Computed values

## dried amorphous SiO2, with strained, exposed Si and 1.4 free OH per nm², reaction SiMe3(NMe2) → SiMe3* + NMe2* (opening one of the surface's Si-O bonds; SiMe3(NMe2) = (dimethylamino)trimethylsilane), 1.45 nm² cell
r2SCAN+rVV10 results
remark: this method missed its lab check on barriers; a lower path may exist; an unconfirmed saddle; one patch of a glass that a learned potential made; the slab has a lower form
reaction barrier from the adsorbed state: 0.89 eV
ΔE_TS (vs. separated reactants): -0.97 eV

## otherwise clean Si(001)-2×1, with its top three layers of Ge, reaction Cl* + H* → HCl(g) (recombinative desorption) at the two atoms of one dimer (Ge-Cl and Ge-H), 2.36 nm² cell
rev-vdW-DF2//r2SCAN+rVV10 results
remark: r2SCAN+rVV10 missed its lab check on barriers
E_act: 1.59 eV
reverse barrier from the adsorbed products: 0.06 eV

## bare Si(100), with buckled dimers (p(2×2)), reaction N2H4 → NHNH2* + H* (dissociative adsorption), in-plane supercell area of 1.18 nm²
RPBE//r2SCAN+rVV10 results
remark: r2SCAN+rVV10 missed its lab check on barriers
reaction barrier with respect to the adsorbed initial state: 0.83 eV
transition state energy E_TS referenced to the non-interacting reactants: -0.26 eV
reverse activation barrier E_a,r: 1.16 eV

## amorphous Si3N4 surface with 4.3 F atoms and 4.3 NH groups per nm², reaction N-H* + Ru(tmm)(CO)3 → N-Ru(CO)3(tmm·H)* (Ru(tmm)(CO)3 = tricarbonyl(trimethylenemethane)ruthenium), A = 1.16 nm² per cell
r2SCAN+rVV10 results
remark: this method missed its lab check on barriers; its edge-sharing tetrahedra may be unusually reactive; one patch of a glass that a learned potential made; the saddle may be that of another motion; the slab has a lower form
reaction barrier from the adsorbed state: 1.45 eV
ΔE_TS (vs. separated reactants): 0.77 eV